{"formula": "Hf3S5Se", "sg": "Cm", "case": "ultrathin sheet, number of layers: 1", "xc": "PBE+D3(BJ)", "avg. NN distance r_NN [Å]": 2.553, "vertical distance between the top and bottom atoms [Å]": 3.108, "a [Å]": 3.639, "b [Å]": 18.88}
{"formula": "Hf2CS", "sg": "R-3m", "case": "Br incorporated on the S sublattice (BrS), 1/7 substitution", "xc": "PET-OMat-S (machine-learned potential)", "energy of substitution [eV]": 2.3}